Simulation summary

rev-vdW-DF2 gives the Pt_Si defect 4.9 Å beneath the Ni/Si-terminated (111) surface of NiSi (unit cell with b < a < c) (remark: this method missed its lab check on pure metals) an E_sub (Pt replacing Si, solid Pt and Si as references) of 1.40 eV. RPBE on rescaled rev-vdW-DF2 geometries predicts that a single chlorine atom substituted into the iridium lattice 2.2 Å beneath the (111) face (remark: the same calculation in rev-vdW-DF2 missed its lab check on pure metals) has a substitution energy of Cl for Ir (Cl referenced to gas-phase HCl minus ½ H2, Ir to solid Ir) of 5.06 eV and a segregation energy relative to the equivalent site 4.4 Å below the surface (negative if this site is favored) of -0.38 eV. r2SCAN+rVV10 on rescaled rev-vdW-DF2 geometries predicts that Ga in place of one Mo atom 4.4 Å below the Mo(110) surface (remark: the same calculation in rev-vdW-DF2 missed its lab check on pure metals) has a reaction energy of Ga-for-Mo substitution by GaH3 gas, with 3/2 H2(g) and solid Mo as by-products of -1.72 eV. r2SCAN+rVV10 on rescaled rev-vdW-DF2 geometries gives a single hafnium atom substituted into the rhodium lattice 1.2 Å beneath the (110) face (remark: the same calculation in rev-vdW-DF2 missed its lab check on pure metals) an E_sub (Hf replacing Rh, solid Hf and Rh as references) of -3.09 eV and a segregation energy relative to the equivalent site 5.2 Å below the surface (negative if this site is favored) of -0.42 eV.